HSE06 hybrid DFT gives a neutral Zr vacancy in ScZrIrAg (F-43m) (32-atom cell) a DOS within ~0.4 eV of E_F of 0.544 states/eV per atom. r2SCAN meta-GGA gives a Fe2Pt2V(100) slab (No. 12) (8.9-Å-thick slab) (remark: doubtful) a DOS within ~0.2 eV of E_F of 0.704 states/eV per atom, a spin polarisation near the Fermi level of -44.70 % and a maximum spin magnetic moment on a single atom of 3.206 Bohr magnetons. r2SCAN meta-GGA gives an Au4Pd3Y(100) slab (No. 139) (10.2-Å-thick slab) an avg. NN distance r_NN of 2.819 angstrom, a slab thickness between the outermost nuclei of 8.562 angstrom and a closest atom–atom distance of 2.771 angstrom. HSE12s gives ZnHgSSe (Cc) a volume of 24.3 Å3/atom. BEEF-vdW gives CaMg4Sn3 (No. 123) a DOS within ~0.4 eV of E_F of 0.254 states/eV per atom. GGA-PBEsol predicts that Cs_Rb in F6HgNaRb2 (No. 87) (10% Cs-doped) (remark: doubtful: the average over energy may be far from the value at the Fermi level itself, and can even change the other way) has a DOS within ~0.4 eV of E_F of 0.506 states/eV per atom. r2SCAN meta-GGA predicts that O_i⁰ in GeSi9Sn4 (No. 8) (42-atom host supercell) (remark: doubtful: a reported test of magnetic order or of stability may not show what is said of it) has a DOS within ~0.4 eV of E_F of 0.112 states/eV per atom. PET-OMat-S (machine-learned potential) predicts that a Pd2TaZn(110) slab (No. 123) (6.0-Å-thick slab) has an E_surf of 1.77 J/m2. v2-sregTM gives Ga_Si⁰ in Ga3NiSc3Si2 (No. 157) (27-atom host supercell) a DOS within ~0.4 eV of E_F of 0.422 states/eV per atom. HSEsol gives an Au2Mg4Ni(10-10) slab (No. 166) (5.2-Å-thick slab) a calculated band-gap energy of 0.00 eV. r2SCAN meta-GGA gives the (010) surface of MnGa2O4 (C2/m) (7.5 Å film) (remark: not the ground state) a maximum spin magnetic moment on a single atom of 4.361 Bohr magnetons. GGA-PBEsol predicts that HfZr3V2N6 (P-1) (remark: doubtful: it relaxed to a cell whose proportions differ from the given one's by over 8%) has a DOS within ~0.4 eV of E_F of 0.479 states/eV per atom.